First-principles data

When Mn2O(AsO4) (C2/c) is calculated with r2SCAN, the magnetic moment per atom is 0.00 μB/atom.
When Mg$_{2}$FeTaO$_{6}$ (R3, no. 146) is calculated with r2SCAN+U, the magnetic moment per atom is 0.00 μB/atom.
When Na$_{2}$TlVSe$_{4}$ (I-42m, no. 121) is calculated with r2SCAN+rVV10, the magnetic moment per atom is 0.00 μB/atom.
When BaCuVSe4 (P4/n) is calculated with r2SCAN+rVV10, the magnetic moment per atom is 0.00 μB/atom.
We ran rev-vdW-DF2 on rubidium orthoborate (P-62m, no. 189) and found that its magnetic moment per atom is 0.00 μB/atom.
When Mo2O3 (Pbcn) is calculated with r2SCAN+U, the magnetic moment per atom is 0.00 μB/atom.
We ran r2SCAN+rVV10 on LiMnFeO$_{4}$ (Imma, no. 74) and found that its magnetic moment per atom is 0.29 μB/atom.
When CsKNaAs (F-43m, no. 216) is calculated with r2SCAN, the magnetic moment per atom is 0.00 μB/atom.
When Li$_{2}$ErYTe$_{4}$ (R-3m, no. 166) is calculated with r2SCAN+rVV10 (remark: 4f moments left out), the magnetic moment per atom is 0.00 μB/atom.
When orthorhombic lanthanum orthochromite is calculated with r2SCAN, the magnetic moment per atom is 0.00 μB/atom.
When Rb$_{2}$KInF$_{6}$ (Fm-3m, no. 225) is calculated with PBE, the magnetic moment per atom is 0.00 μB/atom.
When BeFeN2 (Pna21) is calculated with r2SCAN, the magnetic moment per atom is 0.00 μB/atom.
We ran r2SCAN on Li3Br2Cl (P-3m1) and found that its magnetic moment per atom is 0.00 μB/atom.
When Cl6NiV (#146) is calculated with r2SCAN+U (remark: the magnetic order is undecided), the magnetic moment per atom is 0.12 μB/atom.
We ran r2SCAN on K$_{2}$CdGeO$_{4}$ (I-4, no. 82) and found that its magnetic moment per atom is 0.00 μB/atom.
When scheelite-type sodium bismuth double tungstate (I-4, no. 82) is calculated with r2SCAN, the magnetic moment per atom is 0.00 μB/atom.
We ran PBE on ScTi$_{2}$AlGe (P4/nmm, no. 129) and found that its magnetic moment per atom is 0.00 μB/atom.
We ran HSE06 on BeGeN$_{2}$ (Pmc2$_{1}$, no. 26) and found that its magnetic moment per atom is 0.00 μB/atom.
When Fe5Ti3O12 (P1) is calculated with r2SCAN+U, the magnetic moment per atom is 0.60 μB/atom.
When magnesium thioindate (R-3m, no. 166) is calculated with HSE06, the magnetic moment per atom is 0.00 μB/atom.
We ran PBE on LiYSe2 (R-3m) and found that its magnetic moment per atom is 0.00 μB/atom.
We ran PBE on Sn(TeO$_{3}$)$_{2}$ (P-3, no. 147) and found that its magnetic moment per atom is 0.00 μB/atom.
When LiMnPdAs (Cmme, no. 67) is calculated with r2SCAN, the magnetic moment per atom is 0.00 μB/atom.
We ran r2SCAN+U on double perovskite Y$_{2}$CoMnO$_{6}$ and found that its magnetic moment per atom is 0.60 μB/atom.